Simulation summary

Task: estimate the DFT-PBE result for orthorhombic In₃Al₂N₂Sb₃ [#44].
Answer: volumetric mass density 5.521 g/cc, mean NN distance 2.434 Å, unit cell dimension a 4.001 Å, unit cell dimension b 4.131 Å, unit cell dimension c 28.81 Å and average nearest-neighbor distance at the 4-coordinate N site 2.215 Å